FeRuTaSc (P4mm, No. 99)
functional: r²SCAN
N(E) within ~0.4 eV of E$_{F}$: 0.344 states/eV per atom

TaNbN2 (Pmm2)
functional: PBE
N(E) within ~0.4 eV of E$_{F}$: 0.089 states/eV per atom